First-principles data

r2SCAN on r2SCAN+rVV10 geometries gives a surface Ru atom (bonded to 3 H and 9 Ru, and to Al of the adsorbate; 0.1 Å above the adsorbate-free surface's top heavy atom) beside intact adsorbed AlCl3 on Ru(0001), with a full layer of H in fcc hollows (coverage 0.99 per nm²) an atoms-in-molecules (AIM) charge on Ru in the ground state of -0.09 e and a Bader charge on Ru in the core-hole state, including the charge of the hole of -0.38 e.

r2SCAN on r2SCAN+rVV10 geometries gives a surface Ru atom (bonded to 6 Al and 4 Ru, and to N of the adsorbate; 0.1 Å above the adsorbate-free surface's top heavy atom; one of 2 alike) beside intact adsorbed N2H4 on bare RuAl(110) (coverage 1.00 per nm²) an atoms-in-molecules (AIM) charge on Ru in the ground state of -1.50 e and a Bader charge on Ru in the core-hole state, including the charge of the hole of -1.38 e.

r²SCAN predicts that Ru interstitial migration in Nb (niobium metal) in Im-3m has a Bader charge of Ru in the lowest-energy configuration of -1.53 e, a magnetic moment of the ruthenium atom in the minimum-energy configuration of 0.0 Bohr magnetons, a relaxation volume in the lowest-energy state of 22.9 Å3 and a d_min(Ru-Nb) in the lowest-energy configuration of 2.32 angstrom.

r2SCAN on r2SCAN+rVV10 geometries predicts that a Ru atom (in a molecule with no bond to the surface; bonded to 10 C) of intact adsorbed Ru(EtCp)2 on bare NiAl(110) (coverage 1.08 per nm²) (remark: the hole is probably overscreened in this small cell; a charge-transfer final state, so the main line may lie higher) has a Bader charge on Ru in the core-hole state, including the charge of the hole of 0.34 e and an adsorbate Bader electron gain in the core-hole state (overstates charge transfer) of 0.43.

r²SCAN gives vacancy-mediated migration of Ru in HfN (hafnium mononitride) in Fm-3m (substituting for Hf, as a complex with a vacant Hf site) a Bader charge on Ru at the saddle point of -0.20 e, a magnetic moment of Ru at the transition state of 0.0 Bohr magnetons, a saddle-point relaxation volume of 5.6 Å3, a shortest Ru-N interatomic distance at the saddle point of 2.00 angstrom and a shortest Ru-Hf interatomic distance at the saddle point of 2.57 angstrom.

r²SCAN gives interstitial Ru in amorphous HfO2 (for q = 0, averaged over cells with only the lowest-energy site of each counted) (remark: a learned potential made the glass) a Bader partial charge of ruthenium of 0.27 e and a total magnetization of 0 Bohr magnetons.

r²SCAN predicts that interstitial Ru in amorphous WSi2 (initially placed in the largest voids and relaxed, averaged over sites) (remark: a learned potential made the glass) has an electrons lost by Ru at the lowest-barrier hop's transition state (Bader analysis) of -0.92 e, a volume enclosed by the zero-flux surfaces around Ru at the lowest-barrier hop's saddle point of 17.7 Å3, a magnetic moment on Ru at the transition state for the lowest-energy-barrier hop of 0.0 Bohr magnetons and a shortest interatomic distance to Ru at the saddle point of the minimum-barrier jump of 2.31 angstrom.

r2SCAN+rVV10 predicts that one Ru atom on free-standing pristine monolayer 1T-SnS2 (where it lands) has a Bader partial charge of ruthenium of 0.37 e, a Hirshfeld moment on Ru of 0.00 Bohr magnetons, a total magnetization of 0 Bohr magnetons, a shortest Ru-S distance of 2.21 angstrom and a shortest Ru-Sn distance of 2.47 angstrom.

r2SCAN+rVV10 gives one Ru atom on a free-standing graphene membrane with a H-terminated nanopore made by removing one six-membered ring, with 6 rim atoms bearing one H each (at its final position after adsorption) a Bader partial charge of ruthenium of 0.48 e, a Hirshfeld moment on Ru of 1.71 Bohr magnetons, a total magnetization of 2 Bohr magnetons and a shortest Ru-C distance of 2.14 angstrom.

r²SCAN gives Ru_i in Nb2N (diniobium nitride) in P-31m a partial charge on ruthenium from Bader analysis of -1.12 e, a Ru magnetic moment of 0.0 Bohr magnetons, a relaxation volume ΔV_rel of 17.7 Å3, a minimum Ru-Nb distance of 2.24 angstrom and a minimum Ru-N distance of 2.27 angstrom.

r2SCAN on r2SCAN+rVV10 geometries predicts that a Ru atom (in C5H5Ru; bonded to 5 C, and to 4 W of the surface) of the adsorbed product of the step RuCp2 → Ru(C5H5)* + C5H5* on clean W(110) surface (surface concentration Γ = 0.88 nm⁻²) (remark: the product may have lower forms) has an atoms-in-molecules (AIM) charge on Ru in the ground state of -0.33 e, a Bader charge on Ru in the core-hole state, including the charge of the hole of -0.56 e and an adsorbate Bader electron gain in the core-hole state (overstates charge transfer) of 1.12.

r²SCAN predicts that interstitial Ru in amorphous Ru70Ta30 (initially placed in the largest voids and relaxed, averaged over sites) (remark: a learned potential made the glass) has an electrons lost by Ru at the lowest-barrier hop's transition state (Bader analysis) of -0.47 e, a volume enclosed by the zero-flux surfaces around Ru at the lowest-barrier hop's saddle point of 15.9 Å3, a magnetic moment on Ru at the transition state for the lowest-energy-barrier hop of 0.0 Bohr magnetons and a shortest interatomic distance to Ru at the saddle point of the minimum-barrier jump of 2.40 angstrom.

r²SCAN gives substitutional ruthenium on an tantalum site in a-Ta50N32O18 (arithmetic mean over sites) (remark: a learned potential made the glass) a Bader partial charge of ruthenium of -0.06 e, a Ru Bader volume of 15.9 Å3, a μ(Ru) of 0.0 Bohr magnetons and a nearest-neighbour distance from Ru of 2.06 angstrom.

r2SCAN+rVV10 predicts that Ru adatom on free-standing 1H-MoSe2 monolayer with a MoSe_3 vacancy cut from the upper face, one Mo removed with three of its Se neighbours (as-landed position, atom supplied from below) has a Bader partial charge of ruthenium of 0.02 e, a Hirshfeld moment on Ru of 0.37 Bohr magnetons, a total magnetization of 2 Bohr magnetons, a shortest Ru-Se distance of 2.39 angstrom and a shortest Ru-Mo distance of 2.85 angstrom.